Within r2SCAN+U+rVV10, LiTlVI6 in C2 is found to have an atomic volume of 35.2 Å³/atom.